DFT results

Calculations on the reaction Si-C + CH3OH → Si-OCH3 + H-C of one molecule with one Si-C bond in hydrogenated amorphous silicon carbide (SiC:H) with 42% H (modelled as Si40C44H60) (at one 1.88 Å bond picked for a low transition state, with the attacked Si bonded to 4 C, and the leaving C to 4 Si at angles of 85°, 119° and 137° to the bond, in the product) with r2SCAN+rVV10 (remark: the glass is a bond-switching model; other bonds change too; the attacked bond doesn't fully break) yield a leaving-group distance d(Si–C_lg) at the attacked Si of 2.17 angstrom, a Si–O distance (attacked atom to the molecule's O) of 1.93 angstrom, an O–H distance (O from the molecule, H the transferred atom) of 1.94 angstrom and a distance d(C–H) between the leaving and transferred atoms of 1.10 angstrom.